formula; symmetry; functional; RPBE-calculated hydrogen adsorption energy ΔE_H* [eV]
(0001)-oriented Bi4GeTe6S surface; P-3m1; RPBE; 0.72
(0 1 0)-oriented Mg3Hf2Ni2 surface; Cmmm; RPBE; -0.29